Computed values

Task: estimate the rev-vdW-DF2 result for the bond-breaking step that turns adsorbed CH₃CHNCH₃ into adsorbed CH₃CNCH₃ plus hydrogen adatom on Ni/Si-terminated NiSi(111) (remark: not checked against measurements).
Answer: energy of reaction with all species adsorbed separately -0.02 eV

Task: estimate the optB88-vdW//rev-vdW-DF2 result for the elementary step MoCl₃* + * → MoCl₂* + Cl* on tetragonal MoSi₂(112) with Si termination (remark: this method puts whole depositions too far uphill).
Answer: energy of reaction with all species adsorbed separately -0.45 eV

Q: What does optB88-vdW//rev-vdW-DF2 give for the reaction Ru(acac)2(CO)2* → Ru(CH3C(O)CC(CH3)O)(acac)(CO)2* + H* on Al-terminated RuAl(100) (acac: acetylacetonate) (remark: this method puts whole depositions too far uphill; a bond is so stretched that an adsorbate may be little more than its pieces)?
A: The energy of reaction with all species adsorbed separately is -0.88 eV.

Q: What does RPBE//rev-vdW-DF2 give for dissociation of adsorbed AlF₂I into adsorbed AlF₂ and an adsorbed I atom on Al-terminated γ-TiAl(110) (remark: this method puts whole depositions too far uphill)?
A: The energy of reaction with all species adsorbed separately is 0.21 eV.

Q: What does rev-vdW-DF2 give for the dissociation of adsorbed SiCl₂F₂ into adsorbed SiCl₂F and adsorbed F on the Ru/Si-terminated (110) surface of CsCl-type RuSi (remark: not checked against measurements)?
A: The energy of reaction with all species adsorbed separately is -0.61 eV.

Q: What does rev-vdW-DF2 give for Ta(CH₃O)(NH)* decomposition to Ta(NH)* and CH₃O* over the N-terminated (101̄1) facet of epsilon-TaN (remark: this method puts whole depositions too far uphill)?
A: The energy of reaction with all species adsorbed separately is 0.18 eV.

Task: estimate the RPBE//rev-vdW-DF2 result for the reaction CH3CHC* → CH2CHC* + H* on Si-terminated C49-TiSi2(021) (axes a < c < b) (remark: not checked against measurements).
Answer: energy of reaction with all species adsorbed separately 0.11 eV

Q: What does r²SCAN+rVV10 give for the reaction [C5H7O2]* + Mo(MeCp)(CO)2(NO) → [C5H7O2]Mo(MeCp)(CO)(NO)* + CO (Mo(MeCp)(CO)2(NO) = dicarbonyl(methylcyclopentadienyl)(nitrosyl)molybdenum) at a full inhibitor layer of acetylacetone (enol) (bound by Hacac + NH2* → C5H7O2* + NH3; 3.4 per nm²) on non-crystalline Si₃N₄ with 4.3 surface NH₂ and 4.3 surface NH per square nanometer (surface cell area 1.16 nm²) (remark: not checked against measurements; its edge-sharing tetrahedra may be unusually reactive; one patch of a glass that a learned potential made; the slab has a lower form)?
A: The ΔE_rxn (separated reactants → adsorbed products) is 0.49 eV and the ΔE_rxn (separated reactants → separated products) is 0.64 eV.

Task: estimate the RPBE//rev-vdW-DF2 result for the reaction BOC(CF3)(CHC(CF3)(O))* → hfac* + B* on Ir(111) (hfac: hexafluoroacetylacetonate) (remark: not checked against measurements).
Answer: energy of reaction with all species adsorbed separately 0.96 eV

Task: estimate the optB88-vdW//r²SCAN+rVV10 result for the reaction Hf(NMe2)4 → Hf(NMe2)3* + NMe2* (Hf(NMe2)4 = tetrakis(dimethylamido)hafnium) at a full inhibitor layer of diethyl sulfide (bound by Et2S → C2H5S* + C2H5*; 2.7 per nm²), less one molecule per cell, on clean tungsten (110) surface (surface cell area 1.48 nm²) (remark: not checked against measurements; the inhibitors move aside, over an unknown barrier).
Answer: ΔE_rxn (separated reactants → adsorbed products) -0.47 eV

Task: estimate the rev-vdW-DF2 result for the surface reaction CH₃C(O)O(ads) + O(ads) → CH₂C(O)O(ads) + OH(ads) on Ru(101̄1) (remark: not checked against measurements).
Answer: energy of reaction with all species adsorbed separately 0.45 eV

Task: estimate the HSE06-D3(BJ)//r²SCAN+rVV10 result for the reaction I* + H* → HI(g) (recombinative desorption) at the two atoms of one dimer (Ge-I and Ge-H) on otherwise H-terminated Si(001)-(2×1) (2.36 nm² supercell) (remark: not checked against measurements; a structure isn't fully relaxed).
Answer: reaction energy with products still adsorbed 2.45 eV and energy required to desorb the gaseous product 0.16 eV

Q: What does r²SCAN+rVV10 give for the reaction Si-N + CH3OH → Si-OCH3 + H-N of one molecule with one Si-N bond in non-crystalline SiCN hydrogenated to 39 at.% H (cell formula Si₃₆N₂₂C₂₈H₅₄) (3-bond average, typical sites) (remark: this method missed its lab check on reaction energies; the glass is a bond-switching model; at some sites the attacked bond doesn't fully break)?
A: The energy of the product minus that of the free molecule plus the empty glass is 0.90 eV.

Q: What does ωB97M-V//r²SCAN+rVV10 with a CCSD(T) cluster correction give for the reaction SiH2(g) + H* → SiH3* (insertion in a surface bond) at a surface Si atom on Si(001)-(2×1):H (2.36 nm² supercell) (remark: not checked against measurements; a structure isn't fully relaxed)?
A: The energy change on going from the separated reactants to the product is -2.74 eV.

Task: estimate the rev-vdW-DF2 result for SiHI(a) → SiI(a) + H(a) on the Si-terminated (110) face of Mo₃Si (remark: not checked against measurements).
Answer: energy of reaction with all species adsorbed separately 0.24 eV

Task: estimate the rev-vdW-DF2 result for CH₂CCH(ads) → CHCCH(ads) + H(ads) on the Mo(321) surface (remark: not checked against measurements).
Answer: energy of reaction with all species adsorbed separately -0.40 eV

Q: What does rev-vdW-DF2//r²SCAN+rVV10 give for the reaction MoCl5 → MoCl4* + Cl* at a full inhibitor layer of ethanol (bound by EtOH + OH* → C2H5O* + H2O; 5.4 per nm²) on a-Al₂O₃ (7.2 OH/nm²) (surface cell area 1.11 nm²) (remark: not checked against measurements; one patch of a glass that a learned potential made; the slab has a lower form)?
A: The ΔE_rxn (separated reactants → adsorbed products) is 0.45 eV.

Q: What does rev-vdW-DF2 give for the reaction NH* + O* → OH* + N* on Al/Rh-terminated RhAl(110) (remark: not checked against measurements)?
A: The energy of reaction with all species adsorbed separately is 1.01 eV.

Q: What does rev-vdW-DF2//r²SCAN+rVV10 give for the reaction O-H* + HfCp(NMe2)3 → O-Hf(C5H5)(NMe2)2* + HNMe2 (HfCp(NMe2)3 = (cyclopentadienyl)tris(dimethylamido)hafnium) on a-Ta₂O₅ (4.7 OH/nm²) (surface cell area 1.27 nm²) (remark: not checked against measurements; one patch of a glass that a learned potential made; the slab has a lower form)?
A: The ΔE_rxn (separated reactants → adsorbed products) is -2.45 eV, the ΔE_rxn (separated reactants → separated products) is -1.63 eV, the overall energy change from isolated reactants to isolated products (with annealing of the surface) is -1.71 eV and the energy of desorption of the volatile product is 0.82 eV.

Q: What does RPBE//rev-vdW-DF2 give for the transfer of one hydrogen atom from adsorbed MoO(NH₃)Cl₄ to the Mo/N-terminated β-Mo₂N(001) surface to leave adsorbed MoO(NH₂)Cl₄ (remark: this method puts whole depositions too far uphill)?
A: The energy of reaction with all species adsorbed separately is 0.68 eV.

Q: What does rev-vdW-DF2 give for cyclo[C(CH₂CH₃)CH₂CH₂CH₂CH₂]_ads → cyclo[C(CH₂CH₃)CH₂CH₂CH₂CH]_ads + H_ads at the rhodium (211) surface (remark: not checked against measurements)?
A: The energy of reaction with all species adsorbed separately is -0.70 eV.

Q: What does RPBE//rev-vdW-DF2 give for the bond-breaking step that turns adsorbed SiClI₃ into adsorbed SiI₃ plus chlorine adatom on Co/Si-terminated CoSi(100) (remark: not checked against measurements; an adsorbate has partly split)?
A: The energy of reaction with all species adsorbed separately is -0.33 eV.

Q: What does r²SCAN+rVV10 give for the reaction Si-N + HF → Si-F + H-N of one molecule with one Si-N bond in silicon-rich amorphous SiN:H network in which H makes up 13% of the atoms (Si₅₂N₅₆H₁₆ cell) (a single 1.75 Å bond taken as typical, Si under attack has 1 Si–H and 3 Si–N bonds, leaving N bridges 3 Si with angles of 108° and 125° to the attacked bond) (remark: this method missed its lab check on reaction energies; the glass is a bond-switching model; the attacked bond doesn't fully break)?
A: The energy of the product minus that of the free molecule plus the empty glass is 0.25 eV.

Q: What does RPBE//rev-vdW-DF2 give for RhH(PF₃)₂* decomposition to RhH(PF₃)* + PF₃* on an Si-terminated MnP-type RhSi(011) slab with axes labelled so that b < a < c (remark: this method puts whole depositions too far uphill)?
A: The energy of reaction with all species adsorbed separately is 0.48 eV.